{"formula": "Cu2 Ge1 S2 Te1", "sg": "Imm2, no. 44", "case": "Au replacing Cu (Au_Cu)", "xc": "the study of a defect (r2SCAN, against HSE06's band edges)", "mid-gap defect formation energy in the most favourable chemical-potential limit [eV]": 0.74}
{"formula": "keutschite (AgCu₂AsS₄)", "case": "interstitial H atom (Hᵢ)", "xc": "the study of a defect (r2SCAN, against HSE06's band edges)", "mid-gap defect formation energy in the most favourable chemical-potential limit [eV]": 1.63}
{"formula": "Ag2 Ga2 S3 Se1", "sg": "C2, no. 5", "case": "P replacing S (P_S)", "xc": "the study of a defect (r2SCAN, against HSE06's band edges)", "mid-gap defect formation energy in the most favourable chemical-potential limit [eV]": 0.93, "defect formation energy at mid-gap on the lowest-energy site under the most favorable growth conditions [eV]": 0.93}
{"formula": "Cl7 Rh1 Se2", "sg": "P2₁/c, no. 14", "case": "Sr replacing Rh (Sr_Rh)", "xc": "the study of a defect (r2SCAN+rVV10, against HSE06's band edges)", "mid-gap defect formation energy in the most favourable chemical-potential limit [eV]": 2.15}
{"formula": "As4 Be1 Si2 Zn1", "sg": "I4̄, no. 82", "case": "Lu replacing Si (Lu_Si)", "xc": "the study of a defect (r2SCAN, against HSE06's band edges)", "mid-gap defect formation energy in the most favourable chemical-potential limit [eV]": 1.92, "defect formation energy at mid-gap on the lowest-energy site under the most favorable growth conditions [eV]": 1.92}
{"formula": "S3 Sb16 Se21", "sg": "P1̄, no. 2", "case": "interstitial Cu atom (Cuᵢ)", "xc": "the study of a defect (r2SCAN+rVV10, against HSE06's band edges)", "mid-gap defect formation energy in the most favourable chemical-potential limit [eV]": 0.40, "energy to form the interstitial from its elemental reservoir at a mid-gap Fermi level [eV]": 0.14}
{"formula": "moganite (SiO2)", "sg": "C2/c", "case": "interstitial Cu", "xc": "the study of a defect (r2SCAN, against HSE06's band edges)", "mid-gap defect formation energy in the most favourable chemical-potential limit [eV]": 2.32, "energy to form the interstitial from its elemental reservoir at a mid-gap Fermi level [eV]": 2.32}
{"formula": "Lu2 O4", "sg": "C2/m, no. 12", "case": "interstitial Mg atom (Mgᵢ)", "xc": "the study of a defect (r2SCAN, against HSE06's band edges)", "mid-gap defect formation energy in the most favourable chemical-potential limit [eV]": 2.79, "energy to form the interstitial from its elemental reservoir at a mid-gap Fermi level [eV]": -3.16}
{"formula": "ZnCN2", "sg": "I-42d", "case": "interstitial F", "xc": "the study of a defect (r2SCAN, against HSE06's band edges, with one trapped carrier's self-interaction removed)", "mid-gap defect formation energy in the most favourable chemical-potential limit [eV]": 1.70, "energy to form the interstitial from its elemental reservoir at a mid-gap Fermi level [eV]": -2.19}
{"formula": "Sc2Te3", "sg": "Fddd", "case": "interstitial Cl", "xc": "the study of a defect (r2SCAN+rVV10, against HSE06's band edges)", "mid-gap defect formation energy in the most favourable chemical-potential limit [eV]": 2.62, "energy to form the interstitial from its elemental reservoir at a mid-gap Fermi level [eV]": 0.47}
{"formula": "S3 Sb8 Se9", "sg": "P1̄, no. 2", "case": "interstitial H atom (Hᵢ)", "xc": "the study of a defect (r2SCAN+rVV10, against HSE06's band edges)", "mid-gap defect formation energy in the most favourable chemical-potential limit [eV]": 0.85}
{"formula": "Ge1 O16 Sn7", "sg": "Immm, no. 71", "case": "Ga replacing Sn (Ga_Sn)", "xc": "the study of a defect (r2SCAN, against HSE06's band edges, with one trapped carrier's self-interaction removed)", "mid-gap defect formation energy in the most favourable chemical-potential limit [eV]": 1.38}
{"formula": "F5 Mg1 Sb1", "sg": "P2₁/c, no. 14", "case": "Sn replacing Mg (Sn_Mg)", "xc": "the study of a defect (r2SCAN, against HSE06's band edges)", "mid-gap defect formation energy in the most favourable chemical-potential limit [eV]": 0.81}
{"formula": "Hf1 N2 Zn1", "sg": "P3m1, no. 156", "case": "C replacing N (C_N)", "xc": "the study of a defect (r2SCAN+rVV10, against HSE06's band edges)", "mid-gap defect formation energy in the most favourable chemical-potential limit [eV]": 1.70}
{"formula": "clinoenstatite (magnesium metasilicate)", "case": "interstitial Ni atom (Niᵢ)", "xc": "the study of a defect (r2SCAN, against HSE06's band edges)", "mid-gap defect formation energy in the most favourable chemical-potential limit [eV]": 3.20, "energy to form the interstitial from its elemental reservoir at a mid-gap Fermi level [eV]": 3.20}
{"formula": "Cl2 K4 Se1", "sg": "I4₁/amd, no. 141", "case": "K vacancy (V_K)", "xc": "the study of a defect (r2SCAN+rVV10, against HSE06's band edges, with one trapped carrier's self-interaction removed)", "mid-gap defect formation energy in the most favourable chemical-potential limit [eV]": 0.77}
{"formula": "Cd1 Hg2 Mg1 Se4", "sg": "I4̄2m, no. 121", "case": "interstitial N atom (Nᵢ)", "xc": "the study of a defect (r2SCAN+rVV10, against HSE06's band edges)", "mid-gap defect formation energy in the most favourable chemical-potential limit [eV]": 3.81, "energy to form the interstitial from its elemental reservoir at a mid-gap Fermi level [eV]": 2.78}
{"formula": "layered perovskite strontium orthotitanate", "case": "Na replacing Sr (Na_Sr)", "xc": "the study of a defect (r2SCAN, against HSE06's band edges)", "mid-gap defect formation energy in the most favourable chemical-potential limit [eV]": 0.51, "defect formation energy at mid-gap on the lowest-energy site under the most favorable growth conditions [eV]": 0.51}
{"formula": "MgGeAs₂ (magnesium germanium arsenide)", "sg": "I4̄2d, no. 122", "case": "Pd replacing Ge (Pd_Ge)", "xc": "the study of a defect (r2SCAN, against HSE06's band edges)", "mid-gap defect formation energy in the most favourable chemical-potential limit [eV]": 2.49}
{"formula": "beta-vanadium pentoxide", "case": "Sn replacing vanadium (Sn_V)", "xc": "the study of a defect (r2SCAN+rVV10, against HSE06's band edges)", "mid-gap defect formation energy in the most favourable chemical-potential limit [eV]": 2.21}
{"formula": "Cu2GeO3", "sg": "Cc", "case": "N on O's site", "xc": "the study of a defect (r2SCAN, against HSE06's band edges)", "mid-gap defect formation energy in the most favourable chemical-potential limit [eV]": 1.77}
{"formula": "Al1 In1 N2", "sg": "Pna2₁, no. 33", "case": "interstitial C atom (Cᵢ)", "xc": "the study of a defect (r2SCAN, against HSE06's band edges)", "mid-gap defect formation energy in the most favourable chemical-potential limit [eV]": 3.82, "energy to form the interstitial from its elemental reservoir at a mid-gap Fermi level [eV]": 3.82}
{"formula": "Be4 Cd1 Te5", "sg": "I4̄m2, no. 119", "case": "Li replacing Be (Li_Be)", "xc": "the study of a defect (r2SCAN+rVV10, against HSE06's band edges)", "mid-gap defect formation energy in the most favourable chemical-potential limit [eV]": -0.28}
{"formula": "Ca5 Ge3 O11", "sg": "P1̄, no. 2", "case": "Pb replacing Ge (Pb_Ge)", "xc": "the study of a defect (r2SCAN, against HSE06's band edges, with one trapped carrier's self-interaction removed)", "mid-gap defect formation energy in the most favourable chemical-potential limit [eV]": 1.28}
{"formula": "Ca5 Ga6 O14", "sg": "Cmc2₁, no. 36", "case": "interstitial Mg atom (Mgᵢ)", "xc": "the study of a defect (r2SCAN, against HSE06's band edges)", "mid-gap defect formation energy in the most favourable chemical-potential limit [eV]": -0.04, "energy to form the interstitial from its elemental reservoir at a mid-gap Fermi level [eV]": -2.35}
{"formula": "Cu2 Ga2 S1 Te3", "sg": "C2, no. 5", "case": "W replacing Cu (W_Cu)", "xc": "the study of a defect (r2SCAN+rVV10, against HSE06's band edges)", "mid-gap defect formation energy in the most favourable chemical-potential limit [eV]": 4.40}
{"formula": "Cd1 Mg3 Te4", "sg": "P4̄3m, no. 215", "case": "interstitial Ag atom (Agᵢ)", "xc": "the study of a defect (r2SCAN+rVV10, against HSE06's band edges)", "mid-gap defect formation energy in the most favourable chemical-potential limit [eV]": 0.87, "energy to form the interstitial from its elemental reservoir at a mid-gap Fermi level [eV]": 0.87}
{"formula": "Cd1 Hg2 Se1 Te2", "sg": "Cmc2₁, no. 36", "case": "interstitial K atom (Kᵢ)", "xc": "the study of a defect (r2SCAN+rVV10, against HSE06's band edges)", "mid-gap defect formation energy in the most favourable chemical-potential limit [eV]": 0.45, "energy to form the interstitial from its elemental reservoir at a mid-gap Fermi level [eV]": -1.53}
{"formula": "Se2 Te1 Zn3", "sg": "Cc, no. 9", "case": "Tl replacing Zn (Tl_Zn)", "xc": "the study of a defect (r2SCAN+rVV10, against HSE06's band edges, with one trapped carrier's self-interaction removed)", "mid-gap defect formation energy in the most favourable chemical-potential limit [eV]": 1.18, "defect formation energy at mid-gap on the lowest-energy site under the most favorable growth conditions [eV]": 1.15}
{"formula": "MgO (magnesium oxide)", "sg": "Fm3̄m, no. 225", "case": "F replacing O (F_O)", "xc": "the study of a defect (r2SCAN, against HSE06's band edges)", "mid-gap defect formation energy in the most favourable chemical-potential limit [eV]": -0.52}
{"formula": "Ba3ScBi3", "sg": "Cmce", "case": "V on Sc's site", "xc": "the study of a defect (r2SCAN+rVV10, against HSE06's band edges)", "mid-gap defect formation energy in the most favourable chemical-potential limit [eV]": 1.21, "defect formation energy at mid-gap on the lowest-energy site under the most favorable growth conditions [eV]": 1.21}
{"formula": "Ag2 Ge1 Hg1 S2 Te2", "sg": "C2, no. 5", "case": "As replacing S (As_S)", "xc": "the study of a defect (r2SCAN+rVV10, against HSE06's band edges)", "mid-gap defect formation energy in the most favourable chemical-potential limit [eV]": 0.74}